Formula  Space group  Case  Theory  Calculated band gap [eV]
Fe5Co2Pt  R3m  +1.5% biaxial strain in the (0001) plane  GGA-PBEsol  0.00